Simulation summary

Calculations on W at the Σ13 (431)[-111] STGB in bcc Mo (solute coverage of one atom per 1.01 nm²) with GGA-PBEsol (remark: only its sign in r2SCAN was checked against measurements) yield a Rice-Wang embrittlement energy per solute atom, signed negative for embrittlers and positive for cohesion enhancers, solute at its lowest-energy site on either fracture surface of -0.01 eV.